Calculated properties

Within PBEsol, N diffusion along the Σ9 (221)[1-10] symmetric tilt grain boundary in fcc Cu (remark: the same calculation in r2SCAN missed its lab check) is found to have a segregation energy relative to the most stable site in bulk Cu (negative = favourable) of -0.61 eV.